Calculated properties

## ordered Sc0.5In0.5N in P4/nmm, No. 129
B1WC results
theoretical lowest direct bandgap: 1.675 eV